According to PET-OMat-S (machine-learned potential), tetragonal Al5PdLa (space group P4/mmm, tetragonal) has a volume of 20 Å³/atom.
At the DFT-PBEsol level, orthorhombic W4TaZrNb2Si4 (space group Amm2, orthorhombic) shows a volume of 15 Å³/atom.